First-principles data

With rev-vdW-DF2//r²SCAN+rVV10, we obtain for Co(CO)$_{3}$(NO) on 1 ML H-capped Si(111) (one H atop each top Si) (intact molecule, surface coverage 0.87 nm^-2) (remark: not checked against measurements) a ΔE$_{ads}$ (negative means binding) of -0.27 eV.
Calculations on an O vacancy near the interface of amorphous Al2O3 on SnO(001) (7.6 Å into the SnO from interface 1, total charge +1, reaction: H in the O vacancy → the vacancy + H on a nearby anion) with HISS + transition-state theory with a kT/h prefactor (remark: one path at one site in one model; not checked against measurements) yield an order of magnitude, log10(k/s⁻¹), of the forward rate with zero-point vibrational energy correction at 125 °C of -9.7, an order of magnitude, log10(k/s⁻¹), of the forward rate with zero-point vibrational energy correction at 400 °C of -0.2, a log10 of the ZPE-corrected reverse rate constant in s⁻¹ at 125 °C of 5.6 and a log10 of the ZPE-corrected reverse rate constant in s⁻¹ at 400 °C of 8.8.
With LDA, we obtain for a bilayer of H-MoSTe (S-Mo-Te from the bottom) sliding from AbA BaB to AbA CbC stacking (sites lettered from the bottom, anions in capitals) (remark: not checked against measurements; rough, as the gap is nearly or fully closed) a change in the potential step ΔV = V(vacuum above) − V(vacuum below) of -90.3 mV, a switchable out-of-plane polarization P_2D (half the absolute change in dipole per area) of 0.400 pC/m, an energy barrier for sliding out of AbA BaB stacking of 41.02 meV per unit cell, an energy barrier per unit area for sliding out of AbA BaB stacking of 4.371 meV/Å^2, an E$_{barrier}$ (sliding from AbA CbC) of 3.35 meV per unit cell and a maximum interlayer shear stress for sliding out of AbA BaB stacking of 864 MPa.
With HSE06 at r²SCAN's lattice, we obtain for the O$_{\mathrm{P}}$-Mg$_{\mathrm{Ga}}$ complex in 3C-GaP (charge 0, C3v symmetry, local vibrational mode: the highest of 2, shared by the defect's Mg and O) (remark: the cell may be too small; may lie within the host's longitudinal optical band) a harmonic wavenumber for a supercell of 64 lattice sites with single-k-point sampling of 406 cm^-1.
Calculations on the Zn_Si defect 5.0 Å beneath the Si/Ti-terminated (210) surface of TiSi (cell axes ordered b < c < a) with RPBE on rescaled rev-vdW-DF2 geometries (remark: the same calculation in rev-vdW-DF2 missed its lab check on pure metals) yield a substitution energy of Zn for Si relative to bulk Zn and bulk Si of 1.19 eV.
Calculations on the Mg$_{\mathrm{C}}$-Al$_{\mathrm{C}}$ complex in diamond (C) (charge 0, spin 1/2, about Cs symmetry, nucleus: Al with 6 C at 1.88 to 2.26 Å and 1 Mg at 2.16 Å, part of the defect, 1.93 Å from the atom with the most spin) with HSE06 (remark: the isotropic part lacks core polarization) yield a ²⁷Al principal hyperfine constant A$_{ii}$ (smallest in magnitude) of -57.1 MHz, a ²⁷Al principal hyperfine constant A$_{ii}$ (middle in magnitude) of -81.8 MHz and a ²⁷Al principal hyperfine constant A$_{ii}$ (largest in magnitude) of -85.3 MHz.
With harmonic transition-state theory on rev-vdW-DF2, we obtain for SiH$_{2}$Cl$_{2}$(ads) → SiH$_{2}$Cl(ads) + Cl(ads) on Si-terminated NbSi$_{2}$(10$\bar{1}$2) at an Cl precoverage of 9.1 nm⁻² (in-plane cell area 1.53 nm²) (remark: this method missed its lab check on clean surfaces' barriers; the surface itself rearranges; the layer rearranges into a higher form than its reference, and a lower one may exist; an adsorbed state may be short-lived; the layer has a lower arrangement that the search missed; counts from the reactant's rearranged layer; the top may be too high, as its layer is in a higher form than the reactant's; the search may have missed a lower arrangement of the layer; may include a further rebuilding of the surface; only an estimate, as no saddle converged) a lg(k$_{rev}$/s⁻¹) at 300 °C, site-normalised, unit coverages of -2.2.
Calculations on Nb single atom + 2 V_S (adjacent, both top layer) in free-standing 1H-WS$_{2}$ monolayer with RPBE on r²SCAN+rVV10 geometries (remark: not checked against measurements; from below, a trap on the path costs more to leave) yield a ΔE‡ for downward passage through the sheet, relative to the landing site on the upper face of 4.02 eV and an E$_{a}$ for penetration of the sheet from below, from the landing site of 0.86 eV.
With r2SCAN, we obtain for vacancy-compensated La-doped Pca2₁ ZrO$_{2}$, La on 6.25% of cation sites and vacancies on 1.56% of O sites ((111)-oriented film at -2% epitaxial strain, biaxial, one Zr$_{30}$La$_{2}$O$_{63}$ special quasirandom structure, uniform switching through the Pbcm phase, oxygen ions passing through the cation planes) (remark: not checked against measurements) a transition-state energy for polarization switching, relative to the initial polar state of 125.5 meV per formula unit, an energy of the switched state relative to the initial state, with the dopant sites unchanged of 12.6 meV per formula unit and a P$_{s}$ along c (ΔP/2) of 65.6 μC/cm2.
With LAK on r²SCAN geometries, we obtain for an O atom (bonded to 1 In, 1 Ga and 1 Zn; 3.87 Å from the defect) at interstitial H (charge -1; as H on metal; nearest metals In at 1.8 Å, In at 1.9 Å, In at 3.1 Å, In at 3.3 Å and Ga at 3.4 Å) in amorphous 3:1:1 indium-gallium-zinc oxide (remark: such values missed their lab check; a learned potential made the glass; usually not the lowest form at this charge) a C_Q(¹⁷O) of 3.93 MHz.
Calculations on the transition state of the gas-phase reaction Ru(C2H5)Cp(CO)2 + Si(NH2)4 → Ru(C2H5)(NH2)(CO)2 + Si(NH2)3(cyclo[CHCHCHCHCH]) (singlet path, step 1 of 2; second reactant: a molecular model of an amino group; surface modeled: silicon nitride) with ωB97X-D3(BJ) (remark: another of the model's groups binds in the highest saddle, which may lie too low) yield a Si–C distance (bond formed in the reaction) of 2.07 angstrom and a Mayer bond order (MBO) of the Si–C bond created during the reaction of 0.79.
With B3LYP-D4/C-PCM, we obtain for the second intermediate in the aqueous cleavage of the Si-C bond of SiF3-CH2Cl (a cluster model of a low-k film, as made or after a plasma) by water (3 further explicit waters, in pure water, associative path; at this point: adduct) a distance between the central Si and the leaving C of 1.895 angstrom, a new Si–O bond length of 1.690 angstrom and an entering group–reaction centre–leaving group bond angle of 121 °.
Calculations on CoCp(CO)2 adsorbed on Si-terminated CoSi2(111) precovered with 3.4 (Cp) per nm² (in-plane cell area 1.49 nm²) with rev-vdW-DF2 (remark: the search may have missed a lower arrangement of the layer) yield a net adsorbate charge (Bader partitioning of the electron density) of -0.03 e, a work function shift upon adsorption of -0.01 eV and a highest harmonic vibrational frequency of the adsorbate of 3161 cm^-1.
Calculations on an O atom (bonded to 3 Hf at 1.98 to 2.16 Å; 1.6 Å from the defect's centre; 0.9 Å into the amorphous HfO2 from the SiO2/HfO2 interface nearest the channel's upper face) at an O vacancy (charge 0; 1.6 Å into the amorphous HfO2 from the SiO2/HfO2 interface nearest the channel's upper face) in a stack of HfO2/SiO2 on Si(001) with HSE06 ΔSCF (remark: atoms' shifts narrowly missed their lab check; one small model of the interface; atoms move off their sites; the defect has rebonded away from its first site) yield a XPS binding-energy shift of O 1s from the same atom's defect-free value of -0.73 eV.
With TASK, we obtain for near-interface Fe_Ga plus H in an a-HfO$_{2}$/a-InGaZnO$_{4}$ stack (2.9 Å into the a-InGaZnO$_{4}$ from interface 1) (remark: one site in one model; shallow levels aren't counted) a q(E$_{F}$ = E$_{VBM}$), a-InGaZnO$_{4}$ of 2 e and an equilibrium charge state at E$_{F}$ = E$_{C}$ in a-InGaZnO$_{4}$ of 1 e.
Calculations on one triplet O2 molecule in BSG oxide with a 4:15 B-to-Si atomic ratio (simulation cell Si$_{30}$B$_{8}$O$_{72}$) (at one cell's bottleneck, in a ring of 8 Si, 2 B and 10 O atoms, centred 1.85 Å from the nearest atom of the undisturbed glass, closest contact O to O 2.44 Å) with PBE0-D3(BJ) on r²SCAN+rVV10 geometries (remark: not checked against measurements; the glass is a bond-switching model; the search can miss sites where the gas takes an electron or reacts) yield an activation energy for permeation, from the gas phase to the top of the easiest path through the glass of 0.94 eV and an E$_{TS}$ − E$_{min}$ for diffusion (TS: highest point of the easiest path through the glass, min: lowest-energy site) of 1.16 eV.
Calculations on a Si vacancy near the interface of pseudomorphic Ge on Si(001) (2.1 Å into the Si from interface 1, at a site bonded to 4 Si, Fermi level at the VBM of Ge, against Si) with HISS (remark: one site in one model; a nearby site is lower; not checked against measurements) yield a defect formation energy E$_{f}$ for q = -2 of 4.47 eV.
Calculations on HCOOH* → COOH* + H* on EtCp-precovered Rh(211) (1.7 EtCp/nm²) (in-plane cell area 1.78 nm²) with r²SCAN+rVV10//rev-vdW-DF2 (remark: not checked against measurements; the slab's lower magnetic state isn't used) yield a reaction energy relative to isolated adsorbed species, without coadsorbate interactions of -0.77 eV.
With vdW-DF2, we obtain for atomic N adsorbed on the clean IrO$_{2}$(110) surface (adsorbate density 0.83 nm^-2) (remark: the thin slab distorts; at best metastable, as a reacted form is lower in r2SCAN+rVV10; a bond of the surface opens) a shortest interfacial N-Ir bond, adsorbate N to substrate Ir of 1.94 angstrom.
With r²SCAN+rVV10, we obtain for the etch step (*CH2)Si(CH3)3 + H2O(g) → *CH3 + Si(CH3)3(OH)(g) (H2O breaking the last Si-C back bond) on α-cristobalite SiO2(101) with 4.9 single silanols per nm² (1.63 nm² cell) an E$_{HOMO}$ (slab, before reaction, vs. vacuum) of -7.14 eV, an E$_{LUMO}$ (slab, before reaction, vs. vacuum) of -1.37 eV and a change in outward dipole moment per cell from the initial surface to the transition state of 0.49 e Å.
Calculations on an O atom (in C2H3O2; bonded to C, and to Hf of the surface) of reacted acetic acid (split into C2H3O2 (on Hf) and H (on O)) on clean surface of HfO$_{2}$ in the amorphous phase (0.84 nm⁻² coverage) with r²SCAN on r²SCAN+rVV10 geometries (remark: one small patch, and a learned potential made the glass; other products may be lower) yield a Q$_{Bader}$ of O (ground state) of -1.26 e, a Bader charge of O with the core hole (hole charge included) of -0.73 e and a core-hole-induced increase in the adsorbate's Bader electron count (overestimates CT) of 0.22.
Calculations on H$_{\mathrm{i}}$ in ZB InP (charge 0, spin 1/2, about C3v symmetry, nucleus: In with 4 P at 2.54 to 2.57 Å and 1 H at 2.77 Å, 4.22 Å from the atom with the most spin, mean of 3 alike) with r²SCAN on HSE06 geometries (remark: this charge is never the stable one) yield a local spin population from Voronoi analysis of 0.017 electrons.
With rev-vdW-DF2, we obtain for CH2CHCHCH adsorbed on Al-terminated Ni2Al3(10-11) a net adsorbate charge (Bader partitioning of the electron density) of -2.24 e, a work function change upon adsorption at one adsorbate per 1.21 nm² of 0.00 eV and a highest harmonic vibrational frequency of the adsorbate of 2987 cm^-1.
With transition-state theory on HSE06-D3(BJ)//r²SCAN+rVV10, we obtain for the ligand transfer F* + TiCl4 → Cl* + TiFCl3, which hands Cl to a top Zr atom (originally bonded to 6 F) on β-phase ZrF$_{4}$($\bar{1}$11) (surface area of 1.80 nm² per cell) (remark: r2SCAN+rVV10 missed its lab check on barriers; a higher saddle may lie on the way; the products lie above the transition state) a common logarithm of the reaction frequency per free site in s⁻¹ at 150 °C, gas supplied at 1 Torr of 3.3, a common logarithm of the reaction frequency per free site in s⁻¹ at 250 °C, gas supplied at 1 Torr of 2.8, a common logarithm of the reaction frequency per free site in s⁻¹ at 350 °C, gas supplied at 1 Torr of 2.5, a log10(k/s⁻¹) from the adsorbed state at 150 °C of 8.2, a log10(k/s⁻¹) from the adsorbed state at 250 °C of 8.9 and a log10(k/s⁻¹) from the adsorbed state at 350 °C of 9.4.
With ωB97M-V/SMD//B3LYP-D4 with no outer waters, we obtain for the aqueous conversion of [Cd(C2H8N2)(OH)(H2O)2]⁺ (distorted trigonal bipyramidal, singlet, ligand bound by 2 amine N) to [Cd(C2H8N2)(OH)(H2O)]⁺ (tetrahedral, singlet, ligand bound by 2 amine N) (balanced by liquid water; ligand, in any protonation state: ethylenediamine) (remark: not checked against measurements) a standard-state Gibbs free energy change (25 °C) of -2.4 kJ mol⁻¹.
With HSE06 on r²SCAN geometries, we obtain for a Zn atom (bonded to 4 O; 2.63 Å from the defect) at interstitial H (charge -1; as H on metal; nearest metals Zn at 1.7 Å, Zn at 1.7 Å, Zn at 2.6 Å, Zn at 2.7 Å and Zn at 2.9 Å) in amorphous In-Zn oxide (In:Zn = 1:2) (remark: such values missed their lab check; a learned potential made the glass; usually not the lowest form at this charge; includes a lasting rearrangement of the glass) a zinc-67 quadrupolar coupling C_Q of 21.9 MHz.
Calculations on the reaction HBr(g) → HBr(surface, split or whole) on previously adsorbate-free (111) face of Cu$_{2}$O loaded with 9.7 HBr per square nanometer (surface area of 1.24 nm² per cell) with HSE06//r²SCAN+rVV10 (remark: not checked against measurements; a rebuilt layer, which a real surface needn't reach) yield a mean reaction energy between zero coverage and this coverage of -1.44 eV and a ΔE$_{r}$ averaged over the coverage interval starting at 7.3 nm⁻² and ending at this coverage of -0.89 eV.
With detailed balance with unit sticking on r²SCAN+rVV10//rev-vdW-DF2, we obtain for CH$_{3}$CH$_{2}$CH$_{2}$CH$_{3}$ on the Al/Ru-terminated (110) surface of RuAl (remark: the same calculation in rev-vdW-DF2 missed its lab check on binding energies; the slab's lower magnetic state isn't used) a common logarithm of the desorption rate coefficient k$_{des}$ in s⁻¹ at 200 °C of 8.1, a common logarithm of the desorption rate coefficient k$_{des}$ in s⁻¹ at 300 °C of 9.4 and a common logarithm of the desorption rate coefficient k$_{des}$ in s⁻¹ at 400 °C of 10.3.
With HSE06 on r²SCAN geometries, we obtain for a Ga atom (with a share of the trapped electrons; neighbours O at 1.87, 1.95 and 1.96 Å; nearest metal In at 3.06 Å; 1.57 Å from the defect) at an O vacancy (charge 0; the missing O was bonded to 3 In and 1 Ga; nearest metals Ga at 1.6 Å, In at 2.1 Å, In at 2.3 Å, In at 2.6 Å and In at 3.2 Å) in In-Ga-O in the amorphous phase (In:Ga at. ratio 1:1) (remark: such values missed their lab check; a learned potential made the glass; the sign means little, as η is near 1) a ⁷¹Ga NMR quadrupolar coupling parameter C_Q of 11.0 MHz and an electric-field-gradient (EFG) asymmetry η of 0.98.
With harmonic transition-state theory on rev-vdW-DF2, we obtain for the reaction IrCp(CO)2* → IrCp(CO)* + CO* on Ir(211) precovered with 7.7 NH per nm² (1.82 nm² cell) (remark: this method missed its lab check on clean surfaces' barriers; may be too fast, as any rise to the separated fragments isn't counted) a log10 k$_{f}$(200 °C) in s⁻¹ of 9.6, a log10 k$_{f}$(300 °C) in s⁻¹ of 10.2, a log10 k$_{f}$(400 °C) in s⁻¹ of 10.6 and a log₁₀ of the reaction probability per gas-surface collision at 300 °C, without blocking by the layer of 0.0.
Calculations on the protonolysis reaction Ta(NH$_{2}$)$_{3}$Br$_{2}$(g) + NH$_{3}$(g) → Ta(NH$_{2}$)$_{4}$Br(g) + HBr(g) with CCSD(T)//ωB97X-D3(BJ) (remark: the same calculation in ωB97M-V missed its lab check on transition metals' reaction enthalpies) yield a ΔH$_{rxn}$ at 298 K of 64.2 kJ mol⁻¹.
With r²SCAN+rVV10, we obtain for a C atom (in C5H7O2; bonded to 3 H and C; one of 2 alike) of reacted acetylacetone (enol) (split into C5H7O2 (on Sn) and H (on O)) on bare rutile SnO2(110) (coverage 0.78 per nm²) (remark: other products may be lower) a bond length d(C-H) of 1.09 angstrom, a C–C bond length of 1.49 angstrom and a vertical position with respect to the top non-H surface atom prior to adsorption of 2.3 angstrom.